beta-Si<sub>3</sub>N<sub>4</sub> in P6<sub>3</sub>/m, substitutional Ti impurity at the Si site (TiSi), in its lowest form at each charge by HSE06 (remark: the supercell may bias an open shell's anisotropy; not checked against measurements) → dΔE_f/dε for (001) in-plane biaxial strain (positive in tension), q = -2, ε<sub>F</sub> = 0 at the VBM -221 meV/%, rate of change of the formation energy with uniaxial-stress tensile strain along [100], q = -2, Fermi energy at the valence band edge, lowest value over orientations -162 meV/%, maximum strain derivative of the defect formation energy over orientations, uniaxial tension along [100], charge state -2, Fermi level at the VBM -1 meV/%
amorphous form of InGaZnO<sub>4</sub>, In atom (bonded to 5 O; 2.48 Å from the defect) at interstitial H (charge -1; as a hydroxyl; nearest metals In at 2.5 Å, In at 2.5 Å, In at 2.6 Å, Zn at 2.9 Å and Ga at 3.1 Å) by r2SCAN (remark: not checked against measurements; a learned potential made the glass; metals trap two of the electrons, and in HSE06 such forms are almost never as stable as charge +1; includes a lasting rearrangement of the glass; without the cell's charged background, about 0.2 eV higher per unit of positive charge; with the core hole its sign may differ) → In 1s BE shift (initial state only) vs. mean In BE of the defect-free film 0.32 eV, initial-state ΔBE(In 1s) vs. the same atom without the defect 0.38 eV
bare Mo(110), reaction [C2H3O]* + Hf(NMe2)4 → NMe2* + [C2H3O]Hf(NMe2)3* (Hf(NMe2)4 = tetrakis(dimethylamido)hafnium) at a full inhibitor layer of acetic acid (bound by AcOH → C2H3O* + O* + ½ H2; 3.9 per nm²), 1.54 nm² cell by r2SCAN+rVV10 (remark: not checked against measurements) → transition-state energy relative to the separated reactants -0.07 eV, E<sub>TS</sub> − E<sub>IS</sub>, with the adsorbed state as initial state (IS) 0.87 eV, adsorbed-product state energy with respect to the isolated reactants -0.66 eV
Nb at the coincidence interface of Mo(110) with N-terminated wurtzite AlN(000-1), one solute atom per 0.84 nm², matched at 6:5 surface cells, rotated by 19.5°, AlN strained by 1.4% and -0.6% by RPBE (remark: the same calculation in r2SCAN missed its lab check; an idealized interface, with no sites tried inside the AlN; includes a transfer of charge that parted faces wouldn't have) → Rice-Wang ΔW<sub>sep</sub> per solute, solute retained on the cleaved AlN surface (< 0 embrittling) -3.37 eV